First-principles data

Ca3RhC4 [No. 12]
functional: r²SCAN
enthalpy of formation: -0.3 eV atom⁻¹

Hf2BC [No. 38]
functional: DFT-LDA
density of states within about 0.2 eV of the Fermi energy: 0.337 states/eV per atom
average band velocity magnitude at EF: 4.982 10⁵ m/s

HgSnAs2 [No. 122]
functional: HISS
volume per atom: 28 A^3/atom

Ag2BiGaS4 [No. 82]
functional: DFT-LDA
remark: doubtful
electron effective mass m*: 0.64 m₀

TiNb2WN4 [Pmm2]
functional: HSE
volume per atom: 10 A^3/atom

HfZr3W4N4 [No. 107]
functional: OFR2
volume per atom: 13 A^3/atom

CdGa4P4Se [R3m], -1% uniaxial strain along [0001]
functional: HSE
theoretical band gap: 2.1 eV

ZrNi2Al [No. 194]
functional: GGA-PBEsol
enthalpy of formation: -0.6 eV atom⁻¹

AlSiTe3 [No. 12]
functional: MVS
remark: doubtful
mh* (harmonic average over directions): 0.619 m₀

Rb3K3OTe2 [No. 42]
functional: BEEF-vdW
enthalpy of formation: -1.1 eV atom⁻¹

Mg3Hg3S4Se2 [P4mm]
functional: r²SCAN
enthalpy of formation: -0.8 eV atom⁻¹

Al2PAs [P3m1]
functional: r²SCAN
lowest zone-center optical phonon frequency (negative if imaginary): 94.39 cm-1
mean κ_lat (T = 300 K): 60.63 W m-1 K-1
lattice contribution to the thermal conductivity normal to the c axis at 300 K: 67.50 W m-1 K-1
κL along the c axis at 300 K: 46.90 W m-1 K-1
isotropic average of the lattice thermal conductivity tensor at 300 K in the absence of isotopic disorder: 60.63 W m-1 K-1

D022 TaAl3, +0.75% shear strain between [100] and [001]
functional: HSE
lowest zone-center optical phonon frequency (negative if imaginary): 165.2 cm-1

Lu2BiSbO6 [No. 146], +1% biaxial strain in the (0001) plane
functional: GGA-PBEsol
static dielectric constant: 14

Cd3Al2Se6 [R3]
functional: v2-sregTM
mh* (harmonic average over directions): 0.739 m₀

SrRu2Ge2 [No. 139]
functional: BLYP
volume per atom: 21 A^3/atom